Simulation summary

Crystal; System; Theory; Remark; Result
low-density a-InGaZnO4 (ρ = 4.75 g/cm³); O atom (bonded to 2 In and 1 Ga at 1.86 to 2.09 Å), defect-free, quenched sample 2; LAK on r²SCAN geometries; "such values missed their lab check; a learned potential made the glass"; quadrupole coupling C_Q of ¹⁷O 3.94 MHz
amorphous In-Ga-Zn oxide (In:Ga:Zn = 3:1:2); O atom (bonded to 3 In and 1 Zn at 1.98 to 2.23 Å), defect-free, quenched sample 2; r2SCAN; "such values missed their lab check; a learned potential made the glass"; "quadrupole coupling C_Q of ¹⁷O 1.33 MHz; field-gradient asymmetry η 0.78"
amorphous InGaZnO_x (In/Ga/Zn molar ratio 4/2/3); "O atom (bonded to 2 In, 1 Ga and 1 Zn; to 2 In, 2 Ga and 1 Zn without the defect; 2.46 Å from the defect) at an O vacancy holding one H (charge +1; as H on metal; the missing O was bonded to 2 In and 1 Ga; nearest metals Ga at 1.7 Å, In at 2.2 Å, In at 2.3 Å, Zn at 2.7 Å and Zn at 3.5 Å)"; r2SCAN; "such values missed their lab check; a learned potential made the glass"; "quadrupole coupling C_Q of ¹⁷O 2.50 MHz; field-gradient asymmetry η 0.59"